Relaxed structures from a DFT study of these cases:
- the reaction Ni(OCH3)* + Cl* + CH3OH(g) → Ni(OCH3)2* + HCl(g) at the added Ni atom (originally bonded to 4 Cl) on NiCl2(10-14) with one added NiCl2 unit
- the reaction Ni(OCH3)2* → Ni(OCH3)2(g) at the added Ni atom (originally bonded to 4 Cl) on NiCl2(10-14) with one added NiCl2 unit
- the reaction Ni* + 2 Cl* → NiCl2(g) at the added Ni atom (originally bonded to 4 Cl) on NiCl2(10-14) with one added NiCl2 unit
- the reaction Ni* + 2 Cl* + 2 CH3OH(g) → Ni(OCH3)2(g) + 2 HCl(g) at the added Ni atom (originally bonded to 4 Cl) on NiCl2(10-14) with one added NiCl2 unit
- the etch reaction NiCl2(s) + 2 CH3OH(g) → Ni(OCH3)2(g) + 2 HCl(g) of bulk NiCl2 (R-3m)
- the added Ni atom (originally bonded to 4 Cl) carrying 1 OCH3 (the surface has 1 Cl fewer) on NiCl2(10-14) with one added NiCl2 unit
- the added Ni atom (originally bonded to 4 Cl) carrying 2 OCH3 (the surface has 2 Cl fewer) on NiCl2(10-14) with one added NiCl2 unit

They can include metastable forms and reference structures, such as a clean host or a free molecule. Learned potentials proposed many of the starting structures, and made any amorphous part.

A slab (C2Cl48H6Ni25O2, net moment 50 μB), relaxed in r2SCAN+rVV10 with the first 18 atoms held:
83
Lattice="12.4831 0 0 -4.6805 11.5724 0 0 0 30" pbc="T T F"
Cl 9.55 1.821 6
Cl 6.689 3.749 6
Cl 3.828 5.678 6
Cl 0.968 7.607 6
Cl -1.893 9.536 6
Cl 7.73 11.464 6
Cl 4.924 1.132 6.312
Cl 2.064 3.06 6.312
Cl -0.797 4.989 6.312
Cl 8.825 6.918 6.312
Cl 5.965 8.847 6.312
Cl 3.104 10.775 6.312
Ni 7.295 1.563 6.384
Ni 4.435 3.492 6.384
Ni 1.574 5.42 6.384
Ni -1.287 7.349 6.384
Ni 8.336 9.278 6.384
Ni 5.475 11.207 6.384
Cl 2.511 0.643 8.744
Ni 4.866 1.044 8.705
Cl 7.226 1.461 8.706
Ni 2.003 2.974 8.717
Cl 4.367 3.384 8.702
Ni -0.855 4.907 8.732
Cl 1.509 5.314 8.697
Ni 8.771 6.833 8.731
Cl -1.354 7.247 8.699
Cl 3.558 8.358 8.748
Ni 5.908 8.758 8.718
Cl 8.26 9.178 8.698
Cl 0.695 10.283 8.734
Ni 3.046 10.691 8.709
Cl 5.398 11.107 8.703
Cl -0.355 2.581 8.781
Cl 9.283 4.507 8.822
Cl 6.427 6.422 8.787
Ni 2.466 0.576 11.129
Cl 4.816 0.963 11.09
Cl 1.986 2.908 11.098
Cl -0.846 4.872 11.12
Cl 8.739 6.825 11.117
Ni 3.513 8.291 11.135
Cl 5.852 8.719 11.101
Cl -1.714 9.8 11.147
Ni 0.638 10.2 11.113
Cl 2.986 10.618 11.098
Cl 0.115 0.186 11.168
Ni -0.376 2.536 11.177
Ni 9.279 4.504 11.242
Cl 4.029 5.962 11.174
Ni 6.394 6.391 11.184
Cl 1.154 7.868 11.151
Cl 9.748 2.176 11.37
Cl 6.944 4.064 11.375
H 6.796 0.974 13.014
Ni 0.058 0.079 13.475
Cl 2.447 0.473 13.545
Ni 3.969 5.87 13.487
Ni 1.082 7.753 13.468
Ni -1.794 9.687 13.464
Cl 0.575 10.106 13.537
Cl -0.281 2.46 13.564
Cl 9.334 4.616 13.628
Cl 6.292 6.445 13.569
Cl 3.429 8.232 13.551
Ni 9.832 2.205 13.786
Cl 4.628 3.697 13.831
Ni 6.941 4.157 13.786
Cl 1.712 5.583 13.882
Cl -1.17 7.509 13.869
Cl 8.443 9.455 13.871
Cl 5.613 11.448 13.872
C 6.976 1.148 14.075
O 7.777 2.329 14.21
H 7.505 0.288 14.491
H 6.015 1.283 14.578
O 9.856 2.27 15.793
Ni 8.188 2.868 16.062
Cl 6.824 4.464 16.316
H -0.935 3.317 16.362
H 11.655 1.544 16.453
C 11 2.405 16.616
H 10.713 2.433 17.669

A slab (C2Cl48H6Ni25O2, net moment 50 μB), relaxed in r2SCAN+rVV10 with the first 18 atoms held:
83
Lattice="12.4831 0 0 -4.6805 11.5724 0 0 0 30" pbc="T T F"
Cl 9.55 1.821 6
Cl 6.689 3.749 6
Cl 3.828 5.678 6
Cl 0.968 7.607 6
Cl -1.893 9.536 6
Cl 7.73 11.464 6
Cl 4.924 1.132 6.312
Cl 2.064 3.06 6.312
Cl -0.797 4.989 6.312
Cl 8.825 6.918 6.312
Cl 5.965 8.847 6.312
Cl 3.104 10.775 6.312
Ni 7.295 1.563 6.384
Ni 4.435 3.492 6.384
Ni 1.574 5.42 6.384
Ni -1.287 7.349 6.384
Ni 8.336 9.278 6.384
Ni 5.475 11.207 6.384
Cl 2.512 0.643 8.743
Ni 4.866 1.045 8.705
Cl 7.225 1.46 8.706
Ni 2.002 2.974 8.715
Cl 4.37 3.383 8.702
Ni -0.857 4.907 8.732
Cl 1.508 5.313 8.698
Ni 8.771 6.833 8.731
Cl -1.353 7.246 8.699
Cl 3.556 8.36 8.747
Ni 5.908 8.759 8.718
Cl 8.262 9.177 8.697
Cl 0.693 10.284 8.736
Ni 3.046 10.691 8.708
Cl 5.4 11.107 8.702
Cl -0.359 2.581 8.78
Cl 9.28 4.508 8.82
Cl 6.425 6.424 8.785
Ni 2.465 0.575 11.129
Cl 4.815 0.962 11.092
Cl 1.984 2.905 11.096
Cl -0.851 4.87 11.121
Cl 8.735 6.827 11.117
Cl 1.153 7.868 11.15
Ni 3.512 8.291 11.134
Cl 5.85 8.721 11.1
Cl -1.717 9.8 11.147
Ni 0.637 10.2 11.113
Cl 2.987 10.617 11.098
Cl 0.114 0.181 11.164
Ni -0.378 2.533 11.177
Ni 9.277 4.502 11.242
Cl 4.03 5.964 11.17
Ni 6.392 6.39 11.182
Cl 9.745 2.172 11.371
Cl 6.947 4.061 11.371
H 6.801 0.963 13.021
Ni 0.059 0.082 13.476
Cl 2.444 0.473 13.546
Ni 3.966 5.867 13.482
Ni 1.08 7.751 13.466
Ni -1.795 9.685 13.461
Cl 0.573 10.105 13.535
Cl -0.28 2.456 13.565
Cl 9.331 4.613 13.628
Cl 6.29 6.44 13.568
Cl 3.427 8.23 13.55
Ni 9.828 2.2 13.784
Cl 4.621 3.693 13.819
Ni 6.935 4.153 13.783
Cl 1.71 5.58 13.878
Cl -1.172 7.506 13.869
Cl 8.439 9.459 13.866
Cl 5.615 11.444 13.869
C 6.972 1.146 14.082
O 7.771 2.329 14.21
H 7.501 0.291 14.509
H 6.008 1.283 14.578
O 9.852 2.256 15.789
Ni 8.192 2.869 16.06
Cl 6.801 4.44 16.32
H -0.903 3.235 16.375
H 11.614 1.458 16.465
C 10.993 2.346 16.622
H 10.697 2.384 17.673

A slab (C2Cl48H6Ni25O2, net moment 50 μB), relaxed in r2SCAN+rVV10 with the first 18 atoms held:
83
Lattice="12.4831 0 0 -4.6805 11.5724 0 0 0 30" pbc="T T F"
Cl 9.55 1.821 6
Cl 6.689 3.749 6
Cl 3.828 5.678 6
Cl 0.968 7.607 6
Cl -1.893 9.536 6
Cl 7.73 11.464 6
Cl 4.924 1.132 6.312
Cl 2.064 3.06 6.312
Cl -0.797 4.989 6.312
Cl 8.825 6.918 6.312
Cl 5.965 8.847 6.312
Cl 3.104 10.775 6.312
Ni 7.295 1.563 6.384
Ni 4.435 3.492 6.384
Ni 1.574 5.42 6.384
Ni -1.287 7.349 6.384
Ni 8.336 9.278 6.384
Ni 5.475 11.207 6.384
Ni 4.856 1.046 8.719
Cl 7.222 1.465 8.702
Cl -0.365 2.548 8.72
Ni 1.995 2.965 8.715
Cl 4.348 3.385 8.705
Ni -0.862 4.889 8.712
Cl 1.492 5.302 8.704
Cl 6.42 6.439 8.747
Ni 8.77 6.822 8.718
Cl -1.354 7.228 8.704
Ni 5.914 8.769 8.716
Cl 8.274 9.173 8.702
Cl 0.703 10.295 8.746
Ni 3.052 10.699 8.716
Cl 5.411 11.112 8.702
Cl 2.493 0.645 8.77
Cl 9.283 4.48 8.764
Cl 3.562 8.37 8.754
Ni -0.429 2.448 11.047
Cl 4.806 0.991 11.094
Cl 1.905 2.899 11.128
Cl 6.865 4.054 11.135
Cl -0.892 4.783 11.119
Ni 6.386 6.385 11.139
Cl 8.742 6.754 11.094
Ni 3.53 8.319 11.142
Cl 5.88 8.712 11.099
Cl -1.675 9.813 11.13
Ni 0.666 10.243 11.137
Cl 3.013 10.643 11.099
Ni 2.452 0.568 11.174
Ni 9.227 4.412 11.169
Cl 4.021 5.979 11.183
Cl 1.173 7.897 11.185
Cl 0.08 0.199 11.305
Cl 9.775 2.073 11.314
H 0.204 3.62 13.4
Ni -1.747 9.692 13.44
Cl 2.466 0.486 13.55
Ni 6.782 3.939 13.45
Cl 9.16 4.389 13.541
Ni 3.995 5.921 13.508
Cl 6.344 6.312 13.55
Ni 1.133 7.852 13.509
Cl 3.506 8.281 13.545
Cl 0.618 10.175 13.548
Cl 7.282 1.734 13.642
Cl 8.499 9.329 13.632
Ni 0.093 0 13.729
Ni 9.58 2.018 13.734
Cl 4.531 3.719 13.87
Cl -1.112 7.525 13.881
O 11.647 1.928 14.014
Cl 1.767 5.703 13.996
Cl 5.431 11.197 14.062
C -0.056 3.09 14.318
H 0.87 2.797 14.82
H -0.622 3.775 14.956
O 0.217 0.155 15.704
Ni 11.042 0.997 15.702
Cl 9.4 2.325 16.211
H 7.625 9.804 16.423
H -3.158 10.298 16.406
C -4.18 10.65 16.578
H -4.255 10.992 17.614

A slab (C2Cl48H6Ni25O2, net moment 50 μB), relaxed in r2SCAN+rVV10 with the first 18 atoms held:
83
Lattice="12.4831 0 0 -4.6805 11.5724 0 0 0 30" pbc="T T F"
Cl 9.55 1.821 6
Cl 6.689 3.749 6
Cl 3.828 5.678 6
Cl 0.968 7.607 6
Cl -1.893 9.536 6
Cl 7.73 11.464 6
Cl 4.924 1.132 6.312
Cl 2.064 3.06 6.312
Cl -0.797 4.989 6.312
Cl 8.825 6.918 6.312
Cl 5.965 8.847 6.312
Cl 3.104 10.775 6.312
Ni 7.295 1.563 6.384
Ni 4.435 3.492 6.384
Ni 1.574 5.42 6.384
Ni -1.287 7.349 6.384
Ni 8.336 9.278 6.384
Ni 5.475 11.207 6.384
Cl 2.514 0.645 8.747
Ni 4.866 1.046 8.708
Cl 7.225 1.459 8.705
Ni 2.003 2.974 8.718
Cl 4.37 3.384 8.702
Ni -0.856 4.906 8.732
Cl 1.509 5.313 8.697
Ni 8.771 6.832 8.732
Cl -1.355 7.248 8.698
Cl 3.555 8.356 8.744
Ni 5.907 8.757 8.717
Cl 8.261 9.176 8.698
Cl 0.691 10.285 8.736
Ni 3.045 10.688 8.706
Cl 5.399 11.106 8.702
Cl -0.356 2.58 8.786
Cl 9.281 4.508 8.822
Cl 6.428 6.422 8.783
Ni 2.468 0.579 11.134
Cl 4.82 0.964 11.098
Cl 1.989 2.909 11.101
Cl -0.848 4.873 11.118
Cl 8.737 6.826 11.12
Cl 1.148 7.87 11.149
Ni 3.51 8.289 11.13
Cl 5.851 8.718 11.097
Ni 0.636 10.202 11.113
Cl 2.987 10.613 11.093
Cl 0.117 0.186 11.172
Ni -0.373 2.537 11.184
Ni 9.279 4.503 11.244
Cl 4.029 5.962 11.17
Ni 6.393 6.388 11.178
Cl -1.719 9.805 11.152
Cl 9.744 2.177 11.374
Cl 6.944 4.065 11.376
H 6.913 0.902 13.008
Ni 0.054 0.092 13.486
Ni 3.957 5.874 13.481
Ni 1.073 7.756 13.465
Cl 3.424 8.234 13.548
Ni -1.8 9.695 13.467
Cl 0.572 10.109 13.536
Cl 2.445 0.478 13.551
Cl -0.286 2.462 13.57
Cl 9.364 4.597 13.63
Cl 6.289 6.454 13.564
Ni 9.834 2.205 13.786
Ni 6.944 4.158 13.793
Cl 5.595 11.459 13.826
Cl 4.613 3.717 13.881
Cl 1.703 5.587 13.875
Cl -1.181 7.517 13.872
Cl 8.434 9.466 13.881
C 7.028 1.112 14.072
O 7.826 2.294 14.214
H 7.521 0.262 14.549
H 6.04 1.273 14.51
O 7.002 4.212 15.798
Ni 8.169 2.877 16.063
Cl 10.158 2.202 16.315
H 7.427 6.168 16.324
H 5.728 5.668 16.479
C 6.765 5.347 16.612
H 6.925 5.101 17.665
